{"formula": "(001) silicon with HfO2 over an interlayer of SiO2", "case": "Si atom (bonded to 4 O at 1.60 to 1.63 Å; 2.5 Å into the amorphous SiO2 from the SiO2/HfO2 interface nearest the channel's upper face) in a stack", "xc": "HSE06 hybrid DFT", "remark": "one small model of the interface", "intrinsic-atomic-orbital (IAO) charge of Si (ground state) [e]": 1.83}
{"formula": "cristobalite-like GeSe2", "sg": "I-42d", "case": "N on Se's site, in the growth that favours it most, with chemical potentials relative to the elements of -1.03 eV for N and -0.42 eV for Se", "xc": "r²SCAN+rVV10 with HSE06 band edges", "remark": "not checked against measurements", "formation energy with Fermi level at valence band top (charge +1) [eV]": 3.17, "formation energy with Fermi level at valence band top (charge -1) [eV]": 3.63, "formation energy with Fermi level in mid gap [eV]": 2.44}
{"formula": "gas-phase dissociative ionization e⁻ + AlMe2(OAc) → AlMe2 + OAc⁺ (rearranged) + 2 e⁻", "xc": "CCSD(T)//ωB97X-D3(BJ)", "remark": "not checked against measurements", "thermochemical threshold energy at 0 K [eV]": 13.76}
{"formula": "amorphous indium zinc oxide with an atomic In:Zn ratio of 1:2", "case": "O atom (bonded to 2 In and 2 Zn; 2.64 Å from the defect) at an O vacancy (charge 0; the missing O was bonded to 2 In and 3 Zn; nearest metals Zn at 2.0 Å, In at 2.0 Å, Zn at 2.1 Å, In at 2.2 Å and Zn at 2.5 Å)", "xc": "r2SCAN meta-GGA", "remark": "not checked against measurements; a learned potential made the glass; it may ionize in a larger cell; with the core hole its sign may differ", "initial-state O 1s binding-energy shift (relative to its element's mean in the defect-free film) [eV]": 0.22, "initial-state O 1s binding-energy shift (relative to the same atom without the defect) [eV]": -0.15}
{"formula": "CO on trimethylsilylated α-cristobalite SiO2(101) (2.4 OSiMe3 and 2.4 OH per nm²)", "case": "coverage 0.61 per nm², intact", "xc": "rev-vdW-DF2//r²SCAN+rVV10", "remark": "not checked against measurements; one of several forms of this termination", "adsorption energy (negative if bound) [eV]": -0.25}
{"formula": "diamond cubic Si", "sg": "Fd-3m", "case": "Mo on Si's site, neutral, 2 unpaired electrons, 1e20 defects/cm³", "xc": "PBEsol (partly with r²SCAN force constants) + T-matrix and Boltzmann transport", "remark": "the same calculation in r2SCAN missed its lab check; leaves out scattering by the defect's spin or reorientation; from a small supercell, whose images affect the defect strongly", "mean phonon-defect scattering rate from the force-constant change alone (1 THz) [ns⁻¹]": 0.24, "mean phonon-defect scattering rate from the force-constant change alone (1.5 THz) [ns⁻¹]": 1.4, "mean phonon-defect scattering rate from the force-constant change alone (2 THz) [ns⁻¹]": 5.5, "mean phonon-defect scattering rate from the force-constant change alone (3 THz) [ns⁻¹]": 220, "mean phonon-defect scattering rate from the force-constant change alone (4 THz) [ns⁻¹]": 140, "mean phonon-defect scattering rate from the force-constant change alone (6 THz) [ns⁻¹]": 99}
{"formula": "Cr_Se defect in a free-standing 2H-WSe2 monolayer", "xc": "HSE06 hybrid DFT", "remark": "a hybrid suits the metal reservoir poorly; a lower bound, as the guest's own compounds aren't counted; not checked against measurements", "formation energy when neutral (W-rich, with Cr from bcc Cr) [eV]": 2.54, "formation energy when neutral (Se-rich, with Cr from bcc Cr) [eV]": 3.51}
{"formula": "a Si dangling bond (backed by three C) with added F near the interface of SiO2 on 4H-SiC(1-100)", "case": "0.4 Å into the 4H-SiC from interface 2", "xc": "HISS", "remark": "one site in one model; the site was built around H, so may be tight; a lower structure may be missing; not checked against measurements", "binding energy (positive if bound) relative to a free F atom (Fermi level at the VBM of 4H-SiC) [eV]": 3.59, "binding energy (positive if bound) relative to a free F atom (Fermi level at mid-gap of 4H-SiC) [eV]": 5.42, "binding energy (positive if bound) relative to a free F atom (Fermi level at the CBM of 4H-SiC) [eV]": 6.05}
{"formula": "wurtzite AlN alloyed with Mg and Ta at 16.7% and 8.33% of the cation sites, respectively", "case": "stress-free, one quasi-random Al36Mg8Ta4N48 cell, single domain", "xc": "r2SCAN meta-GGA", "remark": "the same calculation in r2SCAN+rVV10 missed its lab check", "piezoelectric constant d33 [pm/V]": 8.6, "piezoelectric constant d31 [pm/V]": -3.2, "piezoelectric constant d15 [pm/V]": -2.5, "piezoelectric constant d33,f of a clamped film (along c) [pm/V]": 6.12}
{"formula": "4H-silicon carbide", "sg": "P63mc", "case": "point defect Ru_Si, 4H polytype, hexagonal (h) Si site, neutral", "xc": "r2SCAN meta-GGA", "distance from Ru to C (the 3 nearest C) [Å]": 1.99, "stretching force constant between Ru and C (the 3 nearest C) [eV/Å²]": 10.9, "distance from Ru to C (the 4th nearest C) [Å]": 2.01, "stretching force constant between Ru and C (the 4th nearest C) [eV/Å²]": 11.4}
{"formula": "the aqueous cleavage of the Si-O bond of Si(CH(CH3)2)(OH)2-OSiH3 (a cluster model of a low-k film or a silane's monolayer) by water (helped by H3PO4)", "case": "3 further explicit waters, etchant at 1 mol/L, associative path", "xc": "PBE0-D3(BJ)/SMD//B3LYP-D4", "remark": "this method missed its lab check", "Gibbs energy of the reactant complex relative to the separated reactants (25 °C) [kJ/mol]": 6.1, "Gibbs energy of the first transition state relative to the separated reactants (Si-O forms and H transfer, 25 °C) [kJ/mol]": 98.0, "Gibbs energy of the intermediate relative to the separated reactants (adduct, 25 °C) [kJ/mol]": 97.3, "Gibbs energy of the product complex relative to the separated reactants (25 °C) [kJ/mol]": 37.1}
{"formula": "copper", "sg": "Fm-3m", "case": "in tension along [100], other stresses relaxed", "xc": "r2SCAN meta-GGA", "volume change (at 1% tensile strain) [%]": 0.2, "volume change (at 2.5% tensile strain) [%]": 0.5, "volume change (at 5% tensile strain) [%]": 1.2, "volume change (at 7.5% tensile strain) [%]": 2.0}
{"formula": "amorphous Al2O3 (7.2 F nm⁻²)", "case": "reaction AlH2* + F* + H2(g) → AlH3* + HF(g) at a top Al atom (originally bonded to 2 O and 2 F), 1.11 nm² cell", "xc": "ωB97M-V//r²SCAN+rVV10", "remark": "not checked against measurements; a state may be metastable; one patch of a glass that a learned potential made; the surface is metastable, as it has a lower form", "reaction energy of the ligand's uptake [eV]": 2.53}
{"formula": "a shorted capacitor of polar (Pca21) Hf0.5Zr0.5O2 (001) between Ti-ended TiN(111) electrodes", "case": "8 cation planes thick, ordered alloy, rock-salt TiN strained to fit the film, abrupt single-domain model, polarization counted from cubic fluorite, with 1/2 F added for each outermost cation at its top interface, polarized away from the top interface", "xc": "TASK on r²SCAN+rVV10 geometries", "remark": "not checked against measurements", "out-of-plane electric field in the film (negative if it opposes the polarization) [MV/cm]": -0.6}
{"formula": "B3 aluminum arsenide", "case": "point defect C_Al, charge +1, no free-carrier scattering", "xc": "r²SCAN + T-matrix and Boltzmann transport", "remark": "this method missed its lab check on dopants that give free carriers; the defect's scattering is probably a little low", "lattice thermal conductivity at 300 K (1e17 defects/cm³) [W/(m K)]": 100, "lattice thermal conductivity at 300 K (1e18 defects/cm³) [W/(m K)]": 98.4, "lattice thermal conductivity at 300 K (1e19 defects/cm³) [W/(m K)]": 84.8, "lattice thermal conductivity at 300 K (1e20 defects/cm³) [W/(m K)]": 49.6, "lattice thermal conductivity at 300 K (1e21 defects/cm³) [W/(m K)]": 22.4}
{"formula": "c-indium(III) oxide", "case": "point defect Ti_In, charge +1, on the In site with 6 O at 2.13 to 2.23 Å", "xc": "r2SCAN meta-GGA", "remark": "such values missed their lab check", "initial-state O 1s binding-energy shift from the perfect crystal (mean over 2 atoms 1.9 Å from the defect's centre) [eV]": 0.54, "initial-state O 1s binding-energy shift from the perfect crystal (mean over 2 atoms 2.0 Å from the defect's centre) [eV]": 0.55, "initial-state O 1s binding-energy shift from the perfect crystal (mean over 2 atoms 2.2 Å from the defect's centre) [eV]": 0.33, "initial-state O 1s binding-energy shift from the perfect crystal (one atom 4.3 Å from the defect's centre) [eV]": 0.40}